First-principles data

1. PoSbBr (space group #156): TASK calculated smallest direct gap 0.916 eV